DFT results

According to LDA, CsAgBr2 in R-3m (remark: doubtful) has a hole effective mass (harmonic mean over directions) of 1.022 mₑ.

According to r²SCAN, Sc₂TaNbO₈ in P1̄ has a hole effective mass (harmonic mean over directions) of 2.648 mₑ and a Γ-point frequency of the computational cell's topmost phonon branch of 850.1 cm^-1.

According to TASK, InGaAlAs₃ in P3m1 has a hole effective mass (harmonic mean over directions) of 0.191 mₑ.

According to PBEsol, Zn₃S₂Te in P3m1 (remark: doubtful: the gap is so narrow that the bands may be inverted) has a hole effective mass (harmonic mean over directions) of 0.208 mₑ.